{"compound": "Cu3AsTe4", "space_group": "I-42m", "method": "RPBE", "remark": "relaxed again to a volume 9% larger than its try's", "adsorption energy of H by RPBE [eV]": -0.10}